Ba3AsPO8 (R3m), uniaxial strain ε = +3% along [0001]
functional: GLLB-SC
remark: doubtful
hole effective mass (harmonic mean over directions): 2.664 m_e

SiC (P63/mmc)
functional: rVV10
calculated VBM–CBM gap: 1.13 eV
experiment: SiC (3C): band gap 2.3 eV (indirect; same value listed for 0 K and room temperature)

WAlN2 (P3m1)
functional: TPSS
DOS within ~0.2 eV of EF: 0.676 states/eV per atom
average electron speed at the Fermi level: 2.363 10⁵ m/s

Rb3Co2Ta3O12 (P-62m)
functional: PBE+U
volume: 15.7 Å³ per atom